Simulation summary

Within r2SCAN+rVV10, non-crystalline Sn0.58Ga0.35In0.07O1.79 (remark: a learned potential made the glass) is found to have a mass density of 6.19 g/cm^3.

non-crystalline In0.56Zn0.44O1.28 was studied in r2SCAN+rVV10 (remark: a learned potential made the glass; this method failed its lab check; its conductivities tend to be low), where its kAF (T = 300 K) equals 0.782 W/(m·K) and its α(300 K) equals 0.304 mm²/s.